Boltzmann equation in the hybrid HSE06 run on 2H-aluminum nitride, temperature: 300, grain: 20 finished: mean lattice thermal conductivity at 300 K by the Boltzmann equation in HSE06 = 332.98 W/(m K), lattice thermal conductivity in its worst direction at 300 K by the Boltzmann equation in HSE06 = 312.06 W/(m K), ratio of the best direction's lattice thermal conductivity to the worst's at 300 K by the Boltzmann equation in HSE06 = 1.10, mean width of the phonons, as a share of their frequency, at 300 K by the Boltzmann equation in HSE06 = 0.19 %, share of the lattice thermal conductivity that is tunnelling between modes at 300 K by the Boltzmann equation in HSE06 = 0.03 %, mean lattice thermal conductivity in HSE06 at 300 K in grains of 20 nm = 36.6 W/(m K) [observed: thermal conductivity 2.5 W/(cm K) (wurtzite, single crystal, 300 K)]